First-principles data

Ti2Zr2GeSi [P4mm] by HSE06 -> ΔE_f -0.46 eV per atom
AlPtRhHf [I-4m2, tetragonal] by PBEsol -> bulk modulus K 205 GPa
Pb3Sn2S3Se2 [R-3m, rhombohedral] by HISS -> computed energy gap 0.44 eV
WPtRh [P4/nmm] by GAM -> near-Fermi-level density of states (DOS, window half-width ≈ 0.2 eV) 1.280 states/eV per atom